Simulation summary

* SrAl2HfO6 (P-6m2, no. 187): DFT (r2SCAN) DOS near EF (about ±0.2 eV) 0.111 states/eV per atom
* RuNiGe2Si2 (R-3m): hybrid DFT (HSE06) DOS near EF (about ±0.2 eV) 0.294 states/eV per atom
* Ta7Co (Pm-3, no. 200), (001) in-plane biaxial strain of +1.5%: DFT (PBEsol) DOS near EF (about ±0.2 eV) 0.998 states/eV per atom, elastic strain energy 8.231 meV per atom, mean in-plane stress (negative in compression) 5.243 GPa
* Ta3Ni4 (I4/mmm): DFT (r2SCAN) DOS near EF (about ±0.2 eV) 0.455 states/eV per atom